Crystal & Symmetry & System & Method & Remark & Energy of the true interstitial relative to the lowest-energy configuration, in which it occupies a host site [eV] \\
\hline
ditungsten nitride & I4_1/amd & tantalum diffusing interstitially & r2SCAN & not checked against measurements; the host's order may not be its lowest; the ideal crystal is unstable in this method & 1.17 \\
zirconium boride & P6/mmm & tungsten diffusing interstitially & optB86b-vdW on r²SCAN geometries & not checked against measurements & 0.34 \\